First-principles data

Within LDA, Sn4HgCd3Se4 (space group P3m1) (remark: doubtful: it includes the strain energy of another functional's geometry) is found to have an excess enthalpy over a mechanical mixture of P3m1 HgSnSe and P3m1 CdSnSe of 1.031 meV/atom.